## orthorhombic SnCuAg2 [Amm2]
SevenNet-l3i5 (machine-learned potential) results
E_f: 0.2 eV per atom